Task: estimate the r²SCAN+rVV10 result for ordered Hg$_{0.75}$Cd$_{0.25}$Br$_2$ (R-3m).
Answer: calculated minimum direct band gap with spin-orbit coupling 1.93 eV